Calculated properties

At the optB88-vdW on rev-vdW-DF2 geometries level, an ordered monolayer of the amine C10H6F17N (R-NH2 → RNH2*, R = 1H,1H,2H,2H-perfluorodecyl) on pristine Ag(111) (3.47 molecules per nm², 1 per cell) (remark: not checked against measurements) shows an average reaction energy per adsorbate (uncoated surface and gas as reference, negative = favourable) of -1.73 eV. At the optB86b-vdW on r²SCAN geometries level, vacancy-mediated migration of Li in Ta2C (P-3m1, no. 164) (on Ta's site, paired with a vacancy of Ta) (remark: the same calculation in r2SCAN missed its lab check) shows an activation energy of diffusion at a fixed vacancy concentration of 2.46 eV. According to HSE06 on r²SCAN geometries, an In atom (bonded to 5 O; 3.39 Å from the defect) at an O vacancy holding one H (charge +1; as H on metal; the missing O was bonded to 2 In and 2 Zn; nearest metals Zn at 1.7 Å, Zn at 1.8 Å, In at 2.5 Å, In at 2.7 Å and Zn at 3.6 Å) in amorphous phase of In-Ga-Zn-O with 3:1:1 cation stoichiometry (remark: such values missed their lab check, which had only other elements; a learned potential made the glass) has a C_Q (e²qQ/h) of ¹¹⁵In of -225 MHz. According to r²SCAN+rVV10 on rev-vdW-DF2 geometries, an ordered monolayer of the amine C12H27N (R-NH2 → RNH2*, R = dodecyl) on bare CoSi2(111), ending in a Si-Co-Si trilayer (5.47 molecules per nm², 2 per cell) (remark: not checked against measurements) has a work function of the unfunctionalized surface of 5.34 eV. At the rev-vdW-DF2 level, CH3CH2OH* → CH3CH2O* + H* on Ru(0001) precovered with 1.3 dmbd nm⁻² (1.59 nm² cell, dmbd: 2,3-dimethylbutadiene) (remark: this method missed its lab check on clean surfaces' barriers; the clean surface's cell may differ in width) shows a ΔETS relative to the clean surface (gas-phase reference for both) of 0.06 eV. At the RPBE//r²SCAN+rVV10 level, initially bare Au(111), after adsorbing 13.7 O per nm² (0.87 nm² cell) (remark: a rebuilt layer, which a real surface needn't reach; r2SCAN+rVV10 missed its lab check on level shifts) shows a Φ of 5.95 eV and a work function change relative to the unmodified surface of 0.95 eV. At the r2SCAN meta-GGA level, a Zn atom (bonded to 4 O; 3.87 Å from the defect) at an O vacancy holding one H (charge -1; as H on metal; the missing O was bonded to 5 Zn; nearest metals Zn at 2.0 Å, Zn at 2.0 Å, Zn at 2.2 Å, Zn at 2.4 Å and Zn at 2.5 Å) in amorphous GaZnO_x (Ga/Zn = 1/5) (remark: such values missed their lab check; a learned potential made the glass; it may ionize in a larger cell; metals trap two of the electrons, and in HSE06 such forms are almost never as stable as charge +1) shows a ⁶⁷Zn quadrupole coupling C_Q (eQV_zz/h) of -11.9 MHz and an EFG asymmetry parameter η of 0.53. At the r²SCAN+rVV10 on r²SCAN geometries level, an Zn atom dissolved interstitially in amorphous SiBCN with 8% H content (Fermi level at mid-gap) (remark: not checked against measurements; the glass is a bond-switching model; no lower charge was tried; the guest binds to a flaw of the glass in some cells) shows a charge state with the lowest formation energy of 0.00 e. At the r2SCAN meta-GGA level, a substitutional Tc impurity at the Zr site in monoclinic ZrO2 (P2_1/c, no. 14) (net spin 2 μB at charge -3 and 1 μB at charge -4, in a metastable form at charge -3) (remark: one charge is never the lowest (negative U); the carrier changes its orbital on the way; one vibration describes it poorly; from an extrapolated curve; such barriers missed their lab check, and real ones can be far lower) shows a classical e⁻ capture barrier (CCD curve crossing, q_initial = -3) of 0.55 eV and a Marcus electron-capture barrier, q = -3 of 0.27 eV. According to rev-vdW-DF2, an ordered monolayer of the phosphonic acid C12H27O3P (R-PO(OH)2 → RPO3H* + H*, R = dodecyl, H* on a surface anion) on unpassivated (110) face of rutile-structured SnO2 (2.33 molecules per nm², 1 per cell) (remark: this kind of calculation missed its lab check; sensitive to the slab's thickness; such changes were mostly too negative; protons moved, so the layer isn't quite the equation's product) has a work function change upon coating (vacuum level shift, no band bending) of -1.25 eV. According to PBEsol on HSE06 geometries, Ga on Si's site next to interstitial Mn in diamond cubic Si (Fd-3m) (charge 0, spin 2, about Cs symmetry, nucleus: Si with 4 Si at 2.34 to 2.43 Å and 1 Mn at 2.45 Å, 2.45 Å from the atom with the most spin) has a site spin magnetisation (Voronoi-cell integration) of 0.068 electrons. According to r²SCAN ΔSCF on HSE06 geometries, a Ga atom (bonded to 4 O at 1.82 to 1.89 Å; 3.7 Å from the defect's centre; 1.5 Å into the amorphous InGaZnO4 from the interface) at C on O's site with added F (charge +5; 4.4 Å into the amorphous InGaZnO4 from the interface) in a stack of a-SiO2/a-InGaZnO4 stack (model 2) (remark: atoms' shifts narrowly missed their lab check; one small model of the interface; includes a wider rearrangement of the stack; an unsure alignment; atoms move off their sites) has a Ga 2p core-level shift relative to the same atom in the defect-free structure of 1.57 eV.